Simulation summary

* Si–Si cleavage step in silicon wet etching by aqueous HF₂⁻ with NH₄⁺ (cluster model SiH₂(OH)-SiH₃), 3 explicit H2O added, c(etchant) = 1 mol/L, etchant parts already associated, a second alternative to the lowest path, associative: ωB97M-V/C-PCM//B3LYP-D4 (remark: this method missed its lab check) ΔG‡ at 25 °C (maximum rise in G from the reactants or any prior minimum) 78.9 kJ mol⁻¹
* Si–N bond cleavage in the silicon nitride cluster model Si(NHSiH₃)F₂-NHSiH₃ by F⁻ with NH₄⁺ in aqueous solution, 3 explicit H2O added, c(etchant) = 1 mol/L, etchant parts already associated, a second alternative to the lowest path, associative: ωB97M-V/C-PCM//B3LYP-D4 (remark: this method missed its lab check; ωB97M-V's Si-N barriers are far below those from measured etch rates) ΔG‡ at 25 °C (maximum rise in G from the reactants or any prior minimum) 59.6 kJ mol⁻¹
* aqueous-phase scission of the germanium–oxygen bond in Ge(OH)₃-OGe(OH)₃ (a molecular model for GeO₂) by HF, 1 M etchant, 4 more waters treated explicitly, associative channel: ωB97M-V/C-PCM//B3LYP-D4 (remark: this method missed its lab check) Δ‡G at 25 °C (greatest increase from the reactants or any preceding local minimum, counting those off the path) 51.0 kJ mol⁻¹, decadic logarithm of the Eyring–Polanyi rate per bond in s⁻¹ at 25 °C with etchant at 1 mol dm⁻³ 3.9
* Si–Ge bond-breaking reaction in the etching of SiGe by aqueous OH⁻ with N(CH₃)₄⁺, modeled by the SiH₂(OH)-GeH₃ cluster, microsolvated by 3 additional H2O, c(preassociated etchant) = 1 mol/L, associative path: PBE0-D3(BJ)/SMD//B3LYP-D4 (remark: this method missed its lab check; ωB97M-V's barriers for Ge and SiGe are far above those from measured etch rates) ΔG‡ at 25 °C (maximum rise in G from the reactants or any prior minimum) 51.7 kJ mol⁻¹, log10 of the per-bond transition state theory rate in s⁻¹ at 25 °C with 1 M preformed etchant complex 3.7
* acid hydrolysis of the Ti–O bond in the TiO₂ cluster model Ti(OH)₃-OTi(OH)₃ by aqueous H₃O⁺, explicit solvation by 6 extra waters, 1 molar etchant, hydrolytic mechanism: ωB97M-V/SMD//B3LYP-D4 (remark: this method missed its lab check; the metal has fewer neighbors than in many solids, so may react far more easily than its film; the metal may hold too few waters; ωB97M-V's barriers on metals are below measured ones; forms with a further bridge, which can be much lower, were left out) ΔG‡ at 25 °C (maximum rise in G from the reactants or any prior minimum) 52.3 kJ mol⁻¹, decadic logarithm of the Eyring–Polanyi rate per bond in s⁻¹ at 25 °C with etchant at 1 mol dm⁻³ 3.6
* the aqueous cleavage of the Si-H bond of Si(SiH3)3-H (a cluster model of silicon) by HF2⁻, 4 further explicit waters, etchant at 1 mol/L, associative path: ωB97M-V/SMD//B3LYP-D4 (remark: this method missed its lab check) ΔG‡ at 25 °C (maximum rise in G from the reactants or any prior minimum) 87.8 kJ mol⁻¹, decadic logarithm of the Eyring–Polanyi rate per bond in s⁻¹ at 25 °C with etchant at 1 mol dm⁻³ -2.6, log_10 of the per-bond second-order Eyring rate constant (M⁻¹ s⁻¹) at 25 °C in the dilute limit -2.6
* the aqueous cleavage of the In-N bond of In(OH)2(H2O)-NH2 (a cluster model of InN) by HCl, 3 further explicit waters, etchant at 1 mol/L, its parts already together, a path on which the metal first binds the new group: r²SCAN-D4/SMD//B3LYP-D4 (remark: this method missed its lab check; the metal has fewer neighbors than in many solids, so may react far more easily than its film; the metal may hold too few waters; ωB97M-V's barriers on metals are below measured ones) ΔG‡ at 25 °C (maximum rise in G from the reactants or any prior minimum) 51.7 kJ mol⁻¹, log10 of the per-bond transition state theory rate in s⁻¹ at 25 °C with 1 M preformed etchant complex 3.7
* oxidation by aqueous H₂O₂ plus NH₃ of the Si-Si back bond of Si(OH)-Si at a corner of an H-capped Si10 cluster ((111) model), stepwise oxidation by 1 molar preassociated etchant with 3 added explicit waters: PBE0-D3(BJ)/SMD//B3LYP-D4 (remark: this method missed its lab check; rough, as its top isn't a saddle) ΔG‡ at 25 °C (maximum rise in G from the reactants or any prior minimum) 68.1 kJ mol⁻¹, log10 of the per-bond transition state theory rate in s⁻¹ at 25 °C with 1 M preformed etchant complex 0.9
* acid hydrolysis of the Ge–O bond in the GeO₂ cluster model Ge(OH)₃-OGe(OH)₃ by aqueous H₃O⁺, 1 additional explicit water molecule(s), etchant 1 mol/L, associative pathway: PBE0-D3(BJ)/SMD//B3LYP-D4 (remark: this method missed its lab check; with so few waters the barrier may be far off) ΔG‡ at 25 °C (maximum rise in G from the reactants or any prior minimum) 51.5 kJ mol⁻¹, decadic logarithm of the Eyring–Polanyi rate per bond in s⁻¹ at 25 °C with etchant at 1 mol dm⁻³ 3.8
* aqueous cleavage of the Si-Si bond of SiH(OSiH3)(SiH3)-SiH3 (a cluster model of silicon's native oxide) by F⁻ with NH4⁺, microsolvated by 3 additional H2O, c(preassociated etchant) = 1 mol/L, associative path: ωB97M-V/C-PCM//B3LYP-D4 (remark: this method missed its lab check) ΔG‡ at 25 °C (maximum rise in G from the reactants or any prior minimum) 77.0 kJ mol⁻¹, log10 of the per-bond transition state theory rate in s⁻¹ at 25 °C with 1 M preformed etchant complex -0.7
* Si-Si bond cleavage in Si(SiH₃)F₂-SiH₃ (a cluster model of silicon) by HF₂⁻ in aqueous solution, 1 additional explicit water molecule(s), etchant 1 mol/L, associative pathway: DLPNO-CCSD(T)/CBS//B3LYP-D4 plus ωB97M-V/SMD solvation (remark: this method missed its lab check; with so few waters the barrier may be far off) ΔG‡ at 25 °C (maximum rise in G from the reactants or any prior minimum) 58.4 kJ mol⁻¹, decadic logarithm of the Eyring–Polanyi rate per bond in s⁻¹ at 25 °C with etchant at 1 mol dm⁻³ 2.6
* aqueous-phase scission by H₃PO₄ of the Ga–N linkage in the [Ga(OH)₃–NH₂]⁻ cluster representing GaN in basic solution, 3 extra explicit H2O, [etchant] = 1 M, incoming ligand coordinates to the metal first: ωB97M-V/C-PCM//B3LYP-D4 (remark: this method missed its lab check; the metal has fewer neighbors than in many solids, so may react far more easily than its film; the metal may hold too few waters; ωB97M-V's barriers on metals are below measured ones) ΔG‡ at 25 °C (maximum rise in G from the reactants or any prior minimum) 17.6 kJ mol⁻¹, decadic logarithm of the Eyring–Polanyi rate per bond in s⁻¹ at 25 °C with etchant at 1 mol dm⁻³ 9.7
* aqueous-phase reaction SiF₃-Si(SiH₃)₂GeH₃ + OH⁻ (Si–Si cleavage, SiGe cluster model), 1 M etchant, 3 more waters treated explicitly, associative channel: r²SCAN-D4/SMD//B3LYP-D4 (remark: this method missed its lab check) ΔG‡ at 25 °C (maximum rise in G from the reactants or any prior minimum) 49.1 kJ mol⁻¹, decadic logarithm of the Eyring–Polanyi rate per bond in s⁻¹ at 25 °C with etchant at 1 mol dm⁻³ 4.2
* the aqueous cleavage of the Si-N bond of SiCl(OH)2-NHSiH3 (a cluster model of nitride with leftover Cl) by OH⁻ with N(CH3)4⁺, 3 further explicit waters, etchant at 1 mol/L, its parts already together, associative path: r²SCAN-D4/SMD//B3LYP-D4 (remark: this method missed its lab check; ωB97M-V's Si-N barriers are far below those from measured etch rates) ΔG‡ at 25 °C (maximum rise in G from the reactants or any prior minimum) 63.8 kJ mol⁻¹, log10 of the per-bond transition state theory rate in s⁻¹ at 25 °C with 1 M preformed etchant complex 1.6
* reaction of SiF₃-SiH₃ with H₂O₂/NH₃ in water (Si-Si bond oxidation, silicon cluster model), stepwise oxidation by 1 molar preassociated etchant with 3 added explicit waters: PBE0-D3(BJ)/SMD//B3LYP-D4 (remark: this method missed its lab check; a deeper minimum may come first, from which it would be higher) ΔG‡ at 25 °C (maximum rise in G from the reactants or any prior minimum) 36.2 kJ mol⁻¹, log10 of the per-bond transition state theory rate in s⁻¹ at 25 °C with 1 M preformed etchant complex 6.4
* aqueous oxidation of the Si-As bond of SiH2(OH)-AsH2 (a cluster model of arsenic-doped silicon) by ClO⁻, 3 additional explicit water molecules, 1 M etchant, single-step oxidation: DLPNO-CCSD(T)/CBS//B3LYP-D4 plus ωB97M-V/SMD solvation (remark: this method missed its lab check; only the oxidant's O transfer was searched, and its Cl transfer may be much faster) ΔG‡ at 25 °C (maximum rise in G from the reactants or any prior minimum) 39.7 kJ mol⁻¹, decadic logarithm of the Eyring–Polanyi rate per bond in s⁻¹ at 25 °C with etchant at 1 mol dm⁻³ 5.8
* aqueous ScCl₂(H₂O)-OSc(OH)₂(H₂O) + OH⁻ reaction (Sc–O cleavage, Sc₂O₃ cluster model), explicit solvation by 3 extra waters, 1 molar etchant, hydrolytic mechanism: ωB97M-V/C-PCM//B3LYP-D4 (remark: this method missed its lab check; the metal has fewer neighbors than in many solids, so may react far more easily than its film; the metal may hold too few waters; ωB97M-V's barriers on metals are below measured ones; forms with a further bridge, which can be much lower, were left out) ΔG‡ at 25 °C (maximum rise in G from the reactants or any prior minimum) 58.3 kJ mol⁻¹, decadic logarithm of the Eyring–Polanyi rate per bond in s⁻¹ at 25 °C with etchant at 1 mol dm⁻³ 2.6
* aqueous Si(GeH₃)(OH)₂-GeH₃ + HF₂⁻ reaction (Si–Ge cleavage, SiGe cluster model), 1 additional explicit water molecule(s), etchant 1 mol/L, associative pathway: ωB97M-V/C-PCM//B3LYP-D4 (remark: this method missed its lab check; with so few waters the barrier may be far off; ωB97M-V's barriers for Ge and SiGe are far above those from measured etch rates) ΔG‡ at 25 °C (maximum rise in G from the reactants or any prior minimum) 43.6 kJ mol⁻¹, decadic logarithm of the Eyring–Polanyi rate per bond in s⁻¹ at 25 °C with etchant at 1 mol dm⁻³ 5.2
* Si-Br hydrolysis of Si(SiH₃)₃-Br by H2O (halogen-etched Si cluster model, aqueous), associative reaction in pure water with 6 more waters included explicitly: ωB97M-V/SMD//B3LYP-D4 (remark: this method missed its lab check; rough, as its top isn't a saddle) ΔG‡ at 25 °C (maximum rise in G from the reactants or any prior minimum) 25.6 kJ mol⁻¹, log10 of the pseudo-first-order Eyring rate constant per bond in s⁻¹ at 25 °C in pure water 8.3
* Si–O bond-breaking reaction of the HF₂⁻ anion with the titanium silicate cluster SiF₃-OTi(OH)₃ in water, with 3 extra explicit water molecules and 1 M etchant, via an associative route other than the lowest route identified: LC-ωPBE-D3(BJ)/SMD//B3LYP-D4 (remark: this method missed its lab check; the metal has fewer neighbors than in many solids, so may react far more easily than its film; the metal may hold too few waters; forms with a further bridge, which can be much lower, were left out) ΔG‡ at 25 °C (maximum rise in G from the reactants or any prior minimum) 66.0 kJ mol⁻¹
* wet chemical oxidation of the Si-Si bond of Si(SiH₃)F₂-SiH₃ (Si cluster model) with aqueous H₂O₂, reactants plus 2 explicit H2O, etchant conc. 1 M, multistep oxidative route: r²SCAN-D4/SMD//B3LYP-D4 (remark: this method missed its lab check) ΔG‡ at 25 °C (maximum rise in G from the reactants or any prior minimum) 40.6 kJ mol⁻¹, decadic logarithm of the Eyring–Polanyi rate per bond in s⁻¹ at 25 °C with etchant at 1 mol dm⁻³ 5.7
* the aqueous cleavage of the Mo-O bond of MoO2(OH)-OMoO2OH (a cluster model of MoO3) by F⁻, 2 further explicit waters, etchant at 1 mol/L, a path on which the metal first binds the new group: r²SCAN-D4/SMD//B3LYP-D4 (remark: this method missed its lab check; the metal has fewer neighbors than in many solids, so may react far more easily than its film; the metal may hold too few waters; ωB97M-V's barriers on metals are below measured ones; forms with a further bridge, which can be much lower, were left out) ΔG‡ at 25 °C (maximum rise in G from the reactants or any prior minimum) 30.5 kJ mol⁻¹, decadic logarithm of the Eyring–Polanyi rate per bond in s⁻¹ at 25 °C with etchant at 1 mol dm⁻³ 7.5
* reaction of Si(GeH₃)₂(OH)–GeH₃ (model compound for SiGe) with HF and the H₃O⁺ ion that cleaves the Si–Ge linkage in water, microsolvated by 3 additional H2O, c(preassociated etchant) = 1 mol/L, associative path: ωB97M-V/SMD//B3LYP-D4 (remark: this method missed its lab check; ωB97M-V's barriers for Ge and SiGe are far above those from measured etch rates) ΔG‡ at 25 °C (maximum rise in G from the reactants or any prior minimum) 102.5 kJ mol⁻¹, log10 of the per-bond transition state theory rate in s⁻¹ at 25 °C with 1 M preformed etchant complex -5.2
* Si–Si bond scission in Si(SiH₃)₂F-SiH₃ (Si cluster model) by aqueous F⁻ in the presence of NH₄⁺, microsolvated by 3 additional H2O, c(preassociated etchant) = 1 mol/L, associative path: LC-ωPBE-D3(BJ)/SMD//B3LYP-D4 (remark: this method missed its lab check; B3LYP-D4 and ωB97M-V disagree, so the saddle may be misplaced) ΔG‡ at 25 °C (maximum rise in G from the reactants or any prior minimum) 94.9 kJ mol⁻¹, log10 of the per-bond transition state theory rate in s⁻¹ at 25 °C with 1 M preformed etchant complex -3.8